DFT results

We ran r2SCAN+rVV10 on a gain peak (mostly the scissor of NH2 bonded to Hf and Si; the higher in wavenumber of 2 such) in the infrared difference spectrum (after less before, reacting groups only, field normal to the surface, 20 cm-1 line width) of the step N-H* + Hf(OMe)4 → N-Hf(OMe)3* + MeOH on β-Si3N4(0001) with NH2 and NH coverages of 6.0 and 6.0 nm⁻² (1.5 nm² cell) (remark: not checked against measurements; the product may have lower forms) and found that its infrared intensity gained (per cell, as that of one line of the same height) is 18 km/mol.
We ran optB88-vdW//rev-vdW-DF2 on the reaction HMe-amd* → Me-amd* + H* on Ir(111) (HMe-amd: N,N'-dimethylacetamidine, Me-amd: N,N'-dimethylacetamidinate) (remark: not checked against measurements) and found that its reaction energy (each species adsorbed separately) is -0.21 eV.
We ran scalar-relativistic LDA on an isolated pair of neutral Cl and Ga atoms (lowest electronic state found, relative to the separate atoms) (remark: not checked against measurements) and found that its interaction energy (0.2 Å apart) is 9887.8 eV, its interaction energy (0.25 Å apart) is 6121.0 eV, its interaction energy (0.3 Å apart) is 3941.6 eV, its interaction energy (0.35 Å apart) is 2657.9 eV, its interaction energy (0.4 Å apart) is 1874.0 eV and its interaction energy (0.45 Å apart) is 1370.9 eV.
When Ni(iPr-amd)2 adsorbed on Al/Ni-terminated NiAl(110) precovered with 2.4 CH3 per nm² (1.64 nm² cell, iPr-amd: N,N'-diisopropylacetamidinate) is calculated with rev-vdW-DF2, the shortest bond from adsorbate N to surface Al is 2.11 Å, the longest C-C bond length within the adsorbate is 1.53 Å, the longest Ni-N bond length within the adsorbate is 2.03 Å and the longest C-N bond length within the adsorbate is 1.52 Å.
When Fe-substituted wurtzite AlN (16.7% cation-site substitution) (stress-free, one quasi-random Al40Fe8N48 cell) is calculated with r2SCAN+rVV10 (remark: an electronic state is unsure), the effective coordination number of Al is 4.0, the mean bond length of Al is 1.891 Å, the effective coordination number of Fe is 4.0, the mean bond length of Fe is 1.964 Å, the effective coordination number of N is 4.0 and the mean bond length of N is 1.901 Å.
When the gas-phase ion-pair formation e⁻ + GaMeI → GaMe⁺ + I⁻ + e⁻ is calculated with ωB97M-V//ωB97X-D3(BJ) (remark: not checked against measurements), the thermochemical threshold energy at 0 K is 6.48 eV.
When the aluminum–gallium complex (Al_Ga–Ga_i) in monoclinic Ga2O3 (charge +3, on the Ga site with 4 O at 1.84 to 1.87 Å, atom: Al with 6 O at 1.79 to 2.14 Å and 1 Ga at 2.49 Å, part of the defect) is calculated with PBEsol ΔSCF on r2SCAN geometries (remark: such values missed their lab check, which had only other elements), the core-level Al 2p binding-energy shift (relative to Al on Ga's site at charge 0) is 1.04 eV.
When the gas-phase dissociative ionization e⁻ + SiFI3 → SiFI2 + I⁺ + 2 e⁻ is calculated with r2SCAN-D4//ωB97X-D3(BJ) (remark: not checked against measurements), the thermochemical threshold energy at 0 K is 13.26 eV.